Calculated properties

Task: estimate the HSE06 result for S incorporated on the O sublattice in m-HfO2 (3-fold Hf-coordinated O site, mean distance 2.08 Å, total magnetic moment 1 μB for q = +1 and 0 μB for q = 0) (remark: it has rearranged away from the named sites; one charge is never the lowest (negative U)).
Answer: total mass-weighted distortion ΔQ (+1/0) 2.99 amu^½ Å and maximum atomic displacement between charge states +1 and 0 0.34 angstrom